Simulation summary

A thin (101)-oriented layer of Ga4Ta2Sc (about 13 Å thick (on the ordered crystal's own axes), with In for the outermost Ga) was studied in DFT (PBEsol), where its mean nearest-neighbour (NN) spacing equals 2.684 Å, its distance between the outermost atomic planes equals 11.69 Å and its substituent–host NN distance in the slab equals 2.747 Å.